Rb2NbBr2I4 in C2/m, +1.5% uniaxial strain along [100], other dimensions held by r2SCAN => electronic DOS in a window of about ±0.2 eV centered on the Fermi energy 1.031 states/eV per atom
Ga5BP4Sb2 in P3m1 by PBEsol => average volume per atom 21 Å³ per atom